Calculated properties

At the ωB97M-V/C-PCM//B3LYP-D4 level, the reaction Ge(SiH3)F2-H + F⁻ (Ge-H cleavage, aqueous, SiGe cluster model) (with 3 extra explicit water molecules and 1 M etchant, via an associative route) (remark: this method missed its lab check; ωB97M-V's barriers for Ge and SiGe are far above those from measured etch rates) shows a Gibbs free energy of activation ΔG‡ at 25 °C for the greatest climb from the reactants or any previously reached minimum of 135.1 kJ/mol and a log10 of the reaction rate per bond in 1/s from the Eyring equation at 25 °C with 1 M etchant of -10.9.
According to PBE0-D3(BJ)/SMD//B3LYP-D4, the wet-etch step in which HF in water breaks the Si-O bond of the SiO2 cluster model Si(OH)F2-OSi(OH)3 (with 3 extra explicit water molecules and 1 M etchant, via an associative route) (remark: this method missed its lab check) has a Gibbs free energy of activation ΔG‡ at 25 °C for the greatest climb from the reactants or any previously reached minimum of 31.5 kJ/mol and a log10 of the reaction rate per bond in 1/s from the Eyring equation at 25 °C with 1 M etchant of 7.3.
At the LC-ωPBE-D3(BJ)/SMD//B3LYP-D4 level, the reaction of the silicon oxynitride model cluster Si(OSiH3)2(NH2)-OSiH3 with aqueous F⁻ to break the Si–O bond (with 3 extra explicit water molecules and 1 M etchant, via an associative route) (remark: this method missed its lab check) shows a Gibbs free energy of activation ΔG‡ at 25 °C for the greatest climb from the reactants or any previously reached minimum of 82.3 kJ/mol and a log10 of the reaction rate per bond in 1/s from the Eyring equation at 25 °C with 1 M etchant of -1.6.
According to ωB97M-V/SMD//B3LYP-D4, the aqueous cleavage of the Si-Si bond of SiH3-SiH3 (a cluster model of silicon) by F⁻ with NH4⁺ (reactants plus 3 explicit H2O, preformed etchant complex conc. 1 M, associative mechanism, alt. to lowest path found) (remark: this method missed its lab check; rough, as a constrained structure stands in for a saddle) has a Gibbs free energy of activation ΔG‡ at 25 °C for the greatest climb from the reactants or any previously reached minimum of 100.9 kJ/mol.
At the PBE0-D3(BJ)/SMD//B3LYP-D4 level, the cleavage of the Si–Si bond in the Si cluster model Si(SiH3)3-SiH3 by aqueous HF2⁻ (3 additional explicit waters, etchant concentration 1 mol/L, associative mechanism, alternative to the lowest-energy path located) (remark: this method missed its lab check) shows a Gibbs free energy of activation ΔG‡ at 25 °C for the greatest climb from the reactants or any previously reached minimum of 141.6 kJ/mol.
According to LC-ωPBE-D3(BJ)/SMD//B3LYP-D4, acidic Si–C hydrolysis (cluster: Si(OH)F2-CH3, model for: low-k SiCOH, etchant: aq. H3O⁺) (3 additional explicit waters, etchant concentration 1 mol/L, associative mechanism, alternative to the lowest-energy path located) (remark: this method missed its lab check; probably too high, as the hydronium must stay beside the bond) has a Gibbs free energy of activation ΔG‡ at 25 °C for the greatest climb from the reactants or any previously reached minimum of 192.0 kJ/mol.
At the DLPNO-CCSD(T)/CBS//B3LYP-D4 plus ωB97M-V/SMD solvation level, the aqueous SiF3-OSiH3 + OH⁻ reaction (Si–O cleavage, SiO2 cluster model) (with 3 extra explicit water molecules and 1 M etchant, via an associative route) (remark: this method missed its lab check) shows a Gibbs free energy of activation ΔG‡ at 25 °C for the greatest climb from the reactants or any previously reached minimum of 78.1 kJ/mol and a log10 of the reaction rate per bond in 1/s from the Eyring equation at 25 °C with 1 M etchant of -0.9.
According to ωB97M-V/C-PCM//B3LYP-D4, F⁻-induced Sc–O bond scission in the Sc2O3 model cluster ScF2(H2O)-OSc(OH)2(H2O) in water (pathway other than the lowest located, new ligand first coordinates at the metal center, 3 additional waters treated explicitly, 1 molar etchant) (remark: this method missed its lab check; the metal has fewer neighbors than in many solids, so may react far more easily than its film; the metal may hold too few waters; ωB97M-V's barriers on metals are below measured ones; forms with a further bridge, which can be much lower, were left out) has a Gibbs free energy of activation ΔG‡ at 25 °C for the greatest climb from the reactants or any previously reached minimum of 62.8 kJ/mol.
According to ωB97M-V/C-PCM//B3LYP-D4, the aqueous cleavage of the Si-Ge bond of Si(GeH3)(OH)2-GeH3 (a cluster model of SiGe) by water (helped by ethylenediamine) (3 further explicit waters, etchant at 1 mol/L, associative path) (remark: this method missed its lab check; ωB97M-V's barriers for Ge and SiGe are far above those from measured etch rates) has a Gibbs free energy of activation ΔG‡ at 25 °C for the greatest climb from the reactants or any previously reached minimum of 32.4 kJ/mol and a log10 of the reaction rate per bond in 1/s from the Eyring equation at 25 °C with 1 M etchant of 7.1.
According to ωB97M-V/C-PCM//B3LYP-D4, the reaction of the silicon oxynitride model cluster Si(NHSiH3)(OSiH3)(OH)-NHSiH3 with aqueous F⁻ to break the Si–N bond (with 3 extra explicit water molecules and 1 M etchant, via an associative route) (remark: this method missed its lab check; ωB97M-V's Si-N barriers are far below those from measured etch rates) has a Gibbs free energy of activation ΔG‡ at 25 °C for the greatest climb from the reactants or any previously reached minimum of 63.1 kJ/mol and a log10 of the reaction rate per bond in 1/s from the Eyring equation at 25 °C with 1 M etchant of 1.7.
At the LC-ωPBE-D3(BJ)/SMD//B3LYP-D4 level, the aqueous cleavage of the B-O bond of B(OH)2-OSi(OH)3 (a cluster model of borosilicate glass) by OH⁻ with N(CH3)4⁺ (3 additional explicit water molecules, 1 M preassociated etchant, associative pathway) (remark: this method missed its lab check) shows a Gibbs free energy of activation ΔG‡ at 25 °C for the greatest climb from the reactants or any previously reached minimum of 38.1 kJ/mol and a common logarithm of the transition-state theory (TST) rate per bond per second with 1 molar pre-associated etchant at 25 °C of 6.1.
According to ωB97M-V/C-PCM//B3LYP-D4, the aqueous cleavage of the Ge-Si bond of GeH(SiH3)(OH)-SiH3 (a cluster model of SiGe) by HF2⁻ (3 further explicit waters, etchant at 1 mol/L, an alternative to the lowest path found, direct path with no adduct) (remark: this method missed its lab check; ωB97M-V's barriers for Ge and SiGe are far above those from measured etch rates) has a Gibbs free energy of activation ΔG‡ at 25 °C for the greatest climb from the reactants or any previously reached minimum of 144.6 kJ/mol.
At the ωB97M-V/SMD//B3LYP-D4 level, the reaction of H3O⁺(aq) with the GaAs model cluster Ga(OH)2(H2O)-AsH2 that hydrolyzes the Ga–As bond (2 additional explicit water molecules, 1 M etchant, hydrolysis) (remark: this method missed its lab check; the metal has fewer neighbors than in many solids, so may react far more easily than its film; the metal may hold too few waters; ωB97M-V's barriers on metals are below measured ones) shows a Gibbs free energy of activation ΔG‡ at 25 °C for the greatest climb from the reactants or any previously reached minimum of 72.6 kJ/mol and a log10 of the reaction rate per bond in 1/s from the Eyring equation at 25 °C with 1 M etchant of 0.1.
At the ωB97M-V/C-PCM//B3LYP-D4 level, the wet-etch step in which H3PO4 in water breaks the Si-N bond of the SiCN cluster model Si(NH2)3-N(CH3)SiH3 (3 additional explicit waters, etchant concentration 1 mol/L, associative mechanism, alternative to the lowest-energy path located) (remark: this method missed its lab check; ωB97M-V's Si-N barriers are far below those from measured etch rates) shows a Gibbs free energy of activation ΔG‡ at 25 °C for the greatest climb from the reactants or any previously reached minimum of 35.5 kJ/mol.
According to ωB97M-V/SMD//B3LYP-D4, the etch reaction in which HCl in water breaks the Zn-O bond of Zn(OH)(H2O)2-OIn(OH)2(H2O) (a cluster mimicking IGZO, ITO or another oxide of In, Ga, Zn or Sn) (microsolvated by 3 additional H2O, c(preassociated etchant) = 1 mol/L, entering ligand first adds to the metal center) (remark: this method missed its lab check; the metal has fewer neighbors than in many solids, so may react far more easily than its film; the metal may hold too few waters; ωB97M-V's barriers on metals are below measured ones; forms with a further bridge, which can be much lower, were left out) has a Gibbs free energy of activation ΔG‡ at 25 °C for the greatest climb from the reactants or any previously reached minimum of 27.8 kJ/mol and a common logarithm of the transition-state theory (TST) rate per bond per second with 1 molar pre-associated etchant at 25 °C of 7.9.
According to ωB97M-V/C-PCM//B3LYP-D4, H3PO4-mediated Ga–N bond scission in aqueous [Ga(OH)3–NH2]⁻ (cluster model for GaN in alkaline media) (3 additional explicit waters, etchant concentration 1 mol/L, via initial coordination of the entering group to the metal) (remark: this method missed its lab check; the metal has fewer neighbors than in many solids, so may react far more easily than its film; the metal may hold too few waters; ωB97M-V's barriers on metals are below measured ones) has a Gibbs free energy of activation ΔG‡ at 25 °C for the greatest climb from the reactants or any previously reached minimum of 21.5 kJ/mol and a log10 of the reaction rate per bond in 1/s from the Eyring equation at 25 °C with 1 M etchant of 9.0.
According to PBE0-D3(BJ)/SMD//B3LYP-D4, the Si(NH2)2F-NHSiH3 + H2O reaction in aqueous solution (Si–N cleavage, silicon nitride cluster model) (1 further explicit water, in pure water, associative path) (remark: this method missed its lab check; ωB97M-V's Si-N barriers are far below those from measured etch rates) has a Gibbs free energy of activation ΔG‡ at 25 °C for the greatest climb from the reactants or any previously reached minimum of 64.8 kJ/mol and a common logarithm of the transition-state theory (TST) rate per bond per second in pure water at 25 °C of 1.4.
According to DLPNO-CCSD(T)/CBS//B3LYP-D4 plus ωB97M-V/SMD solvation, the attack of water on silicon (modeled by the SiH(SiH3)2-H cluster), aided by HF(aq), with rupture of the Si–H bond (with 3 extra explicit water molecules and 1 M etchant, via an associative route) (remark: this method missed its lab check) has a Gibbs free energy of activation ΔG‡ at 25 °C for the greatest climb from the reactants or any previously reached minimum of 149.9 kJ/mol and a log10 of the reaction rate per bond in 1/s from the Eyring equation at 25 °C with 1 M etchant of -13.5.
At the DLPNO-CCSD(T)/CBS//B3LYP-D4 plus ωB97M-V/SMD solvation level, the Si(NHSiH3)2(NH2)-NH2 + H2O reaction in aqueous solution (Si–N cleavage, silicon nitride cluster model) (+3 explicit H2O, pure H2O, associative, not the lowest path found) (remark: this method missed its lab check; ωB97M-V's Si-N barriers are far below those from measured etch rates) shows a Gibbs free energy of activation ΔG‡ at 25 °C for the greatest climb from the reactants or any previously reached minimum of 92.1 kJ/mol.
According to LC-ωPBE-D3(BJ)/SMD//B3LYP-D4, the aqueous SiH(NH2)2-NHSiH3 + H2O reaction assisted by H3PO4 (Si–N cleavage, cluster model of hydrogen-rich nitride or polysilazane) (with 3 extra explicit water molecules and 1 M etchant, via an associative route) (remark: this method missed its lab check; probably overstates the barrier, as another protonated group would leave first; ωB97M-V's Si-N barriers are far below those from measured etch rates) has a free energy of activation ΔG_act (25 °C, max. rise from reactants or any prior minimum, even off-path) of 71.4 kJ/mol and a log10 of the reaction rate per bond in 1/s from the Eyring equation at 25 °C with 1 M etchant of 0.3.
At the r2SCAN-D4/SMD//B3LYP-D4 level, H3PO4-mediated In–N bond scission in aqueous [In(OH)3–NH2]⁻ (cluster model for InN in alkaline media) (3 additional explicit waters, etchant concentration 1 mol/L, via initial coordination of the entering group to the metal) (remark: this method missed its lab check; the metal has fewer neighbors than in many solids, so may react far more easily than its film; the metal may hold too few waters; ωB97M-V's barriers on metals are below measured ones) shows a Gibbs free energy of activation ΔG‡ at 25 °C for the greatest climb from the reactants or any previously reached minimum of 51.7 kJ/mol and a log10 of the reaction rate per bond in 1/s from the Eyring equation at 25 °C with 1 M etchant of 3.7.
At the PBE0-D3(BJ)/SMD//B3LYP-D4 level, the aqueous cleavage of the Si-N bond of Si(NH2)3-NH2 (a cluster model of silicon nitride) by water (helped by F⁻) (3 further explicit waters, etchant at 1 mol/L, associative path) (remark: this method missed its lab check; ωB97M-V's Si-N barriers are far below those from measured etch rates) shows a Gibbs free energy of activation ΔG‡ at 25 °C for the greatest climb from the reactants or any previously reached minimum of 88.3 kJ/mol and a log10 of the reaction rate per bond in 1/s from the Eyring equation at 25 °C with 1 M etchant of -2.7.
According to PBE0-D3(BJ)/SMD//B3LYP-D4, the aqueous cleavage of the Hf-N bond of Hf(OH)3-NH2 (a cluster model of the oxidised surface of a nitride of Hf) by OH⁻ (3 further explicit waters, etchant at 1 mol/L, hydrolysis) (remark: this method missed its lab check; the metal has fewer neighbors than in many solids, so may react far more easily than its film; the metal may hold too few waters; ωB97M-V's barriers on metals are below measured ones) has a Gibbs free energy of activation ΔG‡ at 25 °C for the greatest climb from the reactants or any previously reached minimum of 44.0 kJ/mol and a log10 of the reaction rate per bond in 1/s from the Eyring equation at 25 °C with 1 M etchant of 5.1.
According to ωB97M-V/C-PCM//B3LYP-D4, HO2⁻-mediated Si–H bond oxidation of the SiGe model cluster Si(GeH3)(SiH3)(OH)–H in aqueous solution (3 extra explicit H2O, [etchant] = 1 M, multistep oxidation pathway) (remark: this method missed its lab check) has a Gibbs free energy of activation ΔG‡ at 25 °C for the greatest climb from the reactants or any previously reached minimum of 60.3 kJ/mol and a log10 of the reaction rate per bond in 1/s from the Eyring equation at 25 °C with 1 M etchant of 2.2.
According to ωB97M-V/SMD//B3LYP-D4, Ge-Si bond oxidation in an aqueous medium with ClO⁻ as the oxidant (SiGe represented by a GeH2(SiH3)-SiH3 cluster) (concerted oxidation with 3 additional explicit waters, etchant concentration 1 mol L⁻¹) (remark: this method missed its lab check; ωB97M-V's barriers for Ge and SiGe are far above those from measured etch rates) has a Gibbs free energy of activation ΔG‡ at 25 °C for the greatest climb from the reactants or any previously reached minimum of 57.2 kJ/mol, a log10 of the reaction rate per bond in 1/s from the Eyring equation at 25 °C with 1 M etchant of 2.8 and a per-bond log_10(k_TST/L mol⁻¹ s⁻¹) at 25 °C in the dilute limit of 2.8.
At the ωB97M-V/SMD//B3LYP-D4 level, the wet-etch step in which HF in water breaks the Sn-O bond of the SnO2 cluster model Sn(OH)3-OSn(OH)3 (4 additional explicit waters, etchant concentration 1 mol/L, via initial coordination of the entering group to the metal) (remark: this method missed its lab check; the metal has fewer neighbors than in many solids, so may react far more easily than its film; the metal may hold too few waters; ωB97M-V's barriers on metals are below measured ones; forms with a further bridge, which can be much lower, were left out) shows a Gibbs free energy of activation ΔG‡ at 25 °C for the greatest climb from the reactants or any previously reached minimum of 56.2 kJ/mol and a log10 of the reaction rate per bond in 1/s from the Eyring equation at 25 °C with 1 M etchant of 2.9.
According to ωB97M-V/SMD//B3LYP-D4, the HF-aided reaction of liquid water with Si(SiH3)3-Cl (a cluster model of silicon after a halogen etch) that breaks the Si-Cl bond (with 3 extra explicit water molecules and 1 M etchant, via a direct route with no adduct, other than the lowest route identified) (remark: this method missed its lab check) has a Gibbs free energy of activation ΔG‡ at 25 °C for the greatest climb from the reactants or any previously reached minimum of 41.6 kJ/mol.
According to ωB97M-V/C-PCM//B3LYP-D4, hydrolytic cleavage of the silicon–oxygen bond of the SiO2 model compound SiF3-OSi(OH)3 facilitated by aqueous H2SO4 (3 additional explicit water molecules, 1 M preassociated etchant, associative pathway) (remark: this method missed its lab check) has a Gibbs free energy of activation ΔG‡ at 25 °C for the greatest climb from the reactants or any previously reached minimum of 64.0 kJ/mol and a common logarithm of the transition-state theory (TST) rate per bond per second with 1 molar pre-associated etchant at 25 °C of 1.6.
At the ωB97M-V/C-PCM//B3LYP-D4 level, the combined attack of HF and H3O⁺ on a Si(NH2)3-NHSi(CH3)3 cluster representing SiCN with Si–N bond rupture in aqueous medium (reactants plus 3 explicit H2O, preformed etchant complex conc. 1 M, associative mechanism, alt. to lowest path found) (remark: this method missed its lab check; ωB97M-V's Si-N barriers are far below those from measured etch rates) shows a Gibbs free energy of activation ΔG‡ at 25 °C for the greatest climb from the reactants or any previously reached minimum of 54.1 kJ/mol.
At the LC-ωPBE-D3(BJ)/SMD//B3LYP-D4 level, the Si–N bond-breaking reaction of Si(OH)3-NH2 (a cluster representing silicon nitride) with HF and HCl in water (3 additional explicit water molecules, 1 M preassociated etchant, associative pathway) (remark: this method missed its lab check; ωB97M-V's Si-N barriers are far below those from measured etch rates) shows a free energy of activation ΔG_act (25 °C, max. rise from reactants or any prior minimum, even off-path) of 24.7 kJ/mol and a common logarithm of the transition-state theory (TST) rate per bond per second with 1 molar pre-associated etchant at 25 °C of 8.5.
According to DLPNO-CCSD(T)/CBS//B3LYP-D4 plus ωB97M-V/SMD solvation, the aqueous cleavage of the Si-F bond of Si(SiH3)3-F (a cluster model of silicon after a halogen's etch) by HO2⁻ (keeping its O-O bond) (with 3 extra explicit water molecules and 1 M etchant, via an associative route) (remark: this method missed its lab check) has a free energy of activation ΔG_act (25 °C, max. rise from reactants or any prior minimum, even off-path) of 40.2 kJ/mol and a log10 of the reaction rate per bond in 1/s from the Eyring equation at 25 °C with 1 M etchant of 5.8.
At the ωB97M-V/C-PCM//B3LYP-D4 level, the Si wet-etch reaction in which two HF molecules cleave the Si-Si bond of the model cluster Si(SiH3)(OH)2-SiH3 in water (3 additional explicit water molecules, 1 M preassociated etchant, associative pathway) (remark: this method missed its lab check) shows a Gibbs free energy of activation ΔG‡ at 25 °C for the greatest climb from the reactants or any previously reached minimum of 85.1 kJ/mol and a common logarithm of the transition-state theory (TST) rate per bond per second with 1 molar pre-associated etchant at 25 °C of -2.1.